Computed values

compound; space group; case; theory; remark; effective defect formation energy in the stoichiometric compound at low temperature [eV]
HfSi2; Cmcm; Si on Hf's site; r²SCAN + dilute-defect thermodynamics; not checked against measurements; 1.72